With HSE06 (partly with r2SCAN force constants) + T-matrix and Boltzmann transport, we obtain for a Ca-for-Si substitution (CaSi) in 4H-CSi (P63mc, hexagonal) (4H polytype, quasi-cubic (k) Si site, charge +1, 3 unpaired electrons, no free-carrier scattering, 1e20 defects/cm³, 300 K, relaxation-time approximation) (remark: the same calculation in r2SCAN missed its lab check on dopants that give free carriers; the defect's scattering is probably a little low; leaves out scattering by the defect's spin or reorientation; from a small supercell, whose images affect the defect strongly) a phonon frequency at 50% cumulative lattice thermal conductivity of 2.6 THz and a MFP below which phonons contribute 50% of the lattice thermal conductivity of 1100 nm.